Formula  Method  Remark  log10 k_fwd (s⁻¹) at 200 °C  log10 k_fwd (s⁻¹) at 300 °C  log10 k_fwd (s⁻¹) at 400 °C  log10 of the reverse rate constant in s⁻¹ at 300 °C, per site at unit coverages
surface decomposition of Al(CH3)Cl* to Al(CH3)* + Cl* on the Al termination of Al3Ti(110)  harmonic transition-state theory on r²SCAN+rVV10//rev-vdW-DF2  the same calculation in rev-vdW-DF2 missed its lab check on barriers  10.1  10.5  10.9  12.2